Computed values

| crystal | space group | functional | formation energy [eV/atom] |
|---|---|---|---|
| monoclinic Pd4Ni3Ta2 | C2/m, #12 | r2SCAN | -0.33 |
| tetragonal Zn4AgLa2Si3 | P-4m2, #115 | r2SCAN | -0.46 |
| hexagonal Y2BaSi6 | P6/mmm, #191 | r2SCAN | -0.42 |
| trigonal Sn6NiBa2 | P-3m1, #164 | r2SCAN | -0.47 |
| monoclinic C10H7BrN2 | P21/c, #14 | r²SCAN+rVV10 | 0.04 |
| tetragonal TlLi2I2Br | P-4m2, #115 | r²SCAN+rVV10 | -1.25 |
| rhombohedral Sc2Te3 | R-3m, #166 | r²SCAN+rVV10 | -1.38 |
| CuRh5S8 | F-43m | r2SCAN | -0.56 |
| monoclinic Sn6Te5Se | C2/m, #12 | r²SCAN+rVV10 | -0.30 |
| cubic Ba4S | Pm-3m, #221 | r²SCAN+rVV10 | -0.87 |
| monoclinic KAsBr4 | C2/c, #15 | r²SCAN+rVV10 | -0.96 |
| orthorhombic InAu2Ba4 | Cmmm, #65 | r2SCAN | -0.58 |
| rhombohedral Sn2Nb3Ta3 | R32, #155 | r2SCAN | -0.15 |
| monoclinic NbTl2Br6 | P21/c, #14 | r²SCAN+rVV10 | -1.04 |
| orthorhombic AuLaSrTeSe2 | Cmcm, #63 | r²SCAN+rVV10 | -1.64 |
| Pb3(BO3)2 | C2/m | r²SCAN+rVV10 | -1.92 |